Calculated properties

r2SCAN+D4 predicts that chalcopyrite CdSnAs₂ has a bulk modulus of 57 GPa.
r2SCAN, Reuss's bound, as under hydrostatic pressure predicts that Cs2W3O9(TeO3) (P63) has a bulk modulus of 46 GPa.
PBE, Reuss's bound, as under hydrostatic pressure predicts that NaCaB₅O₆(OH)₆·5H₂O (P1̄) has a bulk modulus of 29 GPa.
vdW-DF2 predicts that C15 ZrMo2 (Fd-3m) has a bulk modulus of 170 GPa. Experiment gives it a bulk modulus of 200.4 GPa (C15 Laves, polycrystal, sample with 5% Mo, corrected for porosity, ultrasonic pulse-echo).